Q: What does r²SCAN+rVV10 give for a substrate-free film of 6 cation layers cut parallel to (10-10) from a wurtzite-type GaN crystal (P63mc) (dopants in the surface cation layer: 1 Sc for Ga in a bare 2×1 cell of 33 Å²) (remark: not checked against measurements)?
A: The mean effective coordination number of Sc is 3.0, the mean bond length of Sc is 2.019 Å, the mean Bader charge of Sc is 1.86 e and the mean change in the bond vectors far from the dopants is 0.00 Å.

Task: estimate the r²SCAN+rVV10 result for gadolinium- and fluorine-doped TiO2 anatase (1 Gd in place of titanium and 1 F in place of oxygen in 16 formula units) (unstressed, most stable arrangement identified, Pm space group) (remark: not checked against measurements; functionals give different space groups).
Answer: effective coordination number of Gd 5.8, largest displacement of Gd from its ideal site 0.03 Å, largest displacement of O from its ideal site 0.41 Å and largest displacement of F from its ideal site 0.67 Å

Task: estimate the r²SCAN+rVV10 result for the band of the skeletal bend at N bonded to two Al and two C (mixed with the symmetric Al-N stretch of N bonded to two Al and two C; one mode per cell) at the reacting site before the step SiMe3* → SiMe2* + Me* (earlier: SiMe3(NMe2) dissociates at its bond to NMe2) on uncovered (111) face of aluminum (simulation cell of 1.1 nm²) (remark: such values missed their lab check in r2SCAN+rVV10).
Answer: harmonic wavenumber 512 cm-1 and harmonic wavenumber with D in place of H 459 cm-1

Q: What does HSE06 on r²SCAN geometries give for anatase TiO2 (I41/amd) with a 3.12% Cl fraction on the O sublattice (1.8×10²¹ cm⁻³) (periodic charge-neutral dopants, lattice of the undoped crystal from r2SCAN, site point group m, no spin-orbit coupling) (remark: not checked against measurements)?
A: The number of free electrons per dopant is 1 and the calculated band gap of the undoped host is 3.605 eV.